When Pt interstitial in hydrogenated amorphous silicon nitride (a-SiN:H, 20 at.% H) (for q = +4, averaged over cells with only the lowest-energy site of each counted) is calculated with r2SCAN (remark: this method missed its lab check; the glass is a bond-switching model; charge or spin leaves the guest in some cells; the guest binds to a flaw of the glass in some cells), the dNN of Pt is 1.93 angstrom.